DFT results

- Ni₅Nb (C2/m): HSEsol volume 11 Å³/atom
- CoPtNi2Si4 (Pmm2): DFT (PBEsol) lattice constant a 3.158 Å, lattice constant b 3.191 Å, lattice constant c 9.554 Å, density 8.345 g/cm³, mean distance to the nearest neighbour 2.312 Å
- RuIrCo (Pmm2): PET-OMat-S (machine-learned potential) lowest optical phonon at the zone centre (negative if imaginary) 83.88 cm⁻¹
- NiNb₂TiSi₄ (Pm), using the TiW₂NiSi₄ cell parameters: r2SCAN meta-GGA density of states within about 0.2 eV of the Fermi level 0.442 states/eV per atom
- SnIr₂Mn (Fm3̄m): HSE06 hybrid DFT net magnetic moment 1.3 μB/atom
- Ni2PdIn2 (P3m1): r²SCAN+rVV10 formation energy -0.2 eV/atom
- Ta3TiC4 (Pm-3m): PET-MAD-S 1.6 (machine-learned potential) formation energy -0.8 eV/atom
- V₂Ca₃O₆ (R3̄c): r2SCAN meta-GGA net magnetic moment 0.4 μB/atom
- InIr₂Sc (Fm3̄m): r2SCAN meta-GGA lattice constant a 6.428 Å, density 13.61 g/cm³, mean distance to the nearest neighbour 2.783 Å
- YC (P6₃/mmc): optB88-vdW formation energy 0.1 eV/atom
- ZrRuMnAl (F-43m), -0.8% uniaxial strain along [001]: DFT (PBEsol) density of states within about 0.2 eV of the Fermi level 1.093 states/eV per atom, mean Fermi velocity 1.675 10⁵ m/s, spin polarisation near the Fermi level -90.43 %, largest spin moment on one atom 1.952 μB, magnetocrystalline anisotropy (positive for an easy axis) -0.020 meV/atom, magnetocrystalline anisotropy per volume (positive for an easy axis) -0.217 MJ/m³
- NbTlNa₂O₄ (I4̄2m), +1% (110) biaxial strain: DD-RSH-CAM calculated smallest direct gap 5.858 eV
- Fe₅PdB₂ (Immm): MACE-MPA-0 (machine-learned potential) bulk modulus 166 GPa
- W₂Ti₅ (I4/mmm): PET-OMat-S (machine-learned potential) volume 17 Å³/atom
- ilmenite SnCdO₃ (R3̄): RPA@r²SCAN formation energy -1.7 eV/atom
- Zr5Tl (P-62m): DFT (PBEsol) density of states within about 0.2 eV of the Fermi level 0.874 states/eV per atom, energy relative to the Cmmm structure 52.23 meV/atom